DFT results

## Mo<sub>2</sub>V<sub>5</sub> (I4/mmm), constrained to the Ta<sub>5</sub>Mo<sub>2</sub> lattice
HSE06 results
theoretical band-gap energy: 0.00 eV

## V<sub>3</sub>WC<sub>4</sub> (Pmm2)
HSE06 results
V/N: 9.3 Å³/atom

## YSH (P63/mmc), +2% biaxial strain in the (11-20) plane
PBEsol results
frequency of the lowest Γ-point optical mode (negative values denote imaginary frequencies): 119.8 1/cm

## HfZr3Cu2 (P4mm)
BEEF-vdW results
near-Fermi-level density of states (DOS, window half-width ≈ 0.2 eV): 0.620 states/eV per atom

## BiAgOSe (P4/nmm), biaxial ε<sub>∥</sub> = +3%, (110) plane
LDA results
V/N: 19.1 Å³/atom

## AuLuSrSTe<sub>2</sub> (Cmcm)
r2SCAN results
V/N: 27.1 Å³/atom

## ZrHf<sub>2</sub>SeTe<sub>5</sub> (P3m1), under an applied pressure of 2 GPa
r2SCAN+D3(BJ) results
remark: without LO-TO splitting
highest phonon wavenumber at q = 0 (without LO–TO splitting): 236 1/cm

## In<sub>2</sub>SbN (P-4m2)
HISS results
near-Fermi-level density of states (DOS, window half-width ≈ 0.4 eV): 0.393 states/eV per atom

## GeZrSnO<sub>6</sub> (Cm)
r2SCAN results
calculated density: 5.738 g/cc
mean distance to the closest neighbouring atom: 1.977 Å
unit-cell parameter a: 14.59 Å
b-axis lattice constant: 3.111 Å
length of lattice vector c: 4.830 Å
angle between the a and c axes of the conventional cell: 91.60 °

## ZnCdMg<sub>6</sub>Se<sub>8</sub> (P4/mmm)
MACE-MPA-0 (machine-learned potential) results
elastic stiffness c44: 37.98 GPa
ν<sub>H</sub>: 0.251
speed of sound (longitudinal, polycrystalline): 4.929 km/s
aggregate shear-wave velocity V<sub>S</sub>: 2.842 km/s
Debye temperature derived from elastic moduli: 339.9 K

## Hg<sub>3</sub>Mg<sub>2</sub>Se<sub>3</sub>Te<sub>2</sub> (R3m), biaxial ε<sub>∥</sub> = +3%, (0001) plane
r2SCAN results
remark: without LO-TO splitting
highest phonon wavenumber at q = 0 (without LO–TO splitting): 298 1/cm

## ZnCd<sub>4</sub>SeTe<sub>4</sub> (I-4m2), biaxial ε<sub>∥</sub> = -2.25%, (001) plane
Stillinger-Weber (force field) results
V/N: 30.8 Å³/atom